First-principles data

monoclinic Sr2Bi2O2S3(010) (#12) (5.9 Å thin film) was studied in MACE-MPA-0 (machine-learned potential), where its surface energy equals 0.8 J/m².
Within PET-OMAD-S (machine-learned potential), monoclinic In3Ga5Al2P6As4 (#5) is found to have a volume of 23 Å³ per atom.